1. amorphous InGaZnO4 of low density (4.75 g/cm³), O atom (bonded to 1 In, 1 Ga and 1 Zn; 3.91 Å from the defect) at an O vacancy holding one H (charge +1; as H on metal; the missing O was bonded to 2 In, 1 Ga and 1 Zn; nearest metals Zn at 2.1 Å, Ga at 2.2 Å, In at 2.6 Å, In at 2.7 Å and Ga at 3.3 Å): LAK on r2SCAN geometries (remark: such values missed their lab check; a learned potential made the glass) ¹⁷O quadrupole coupling constant (C_Q) 4.47 MHz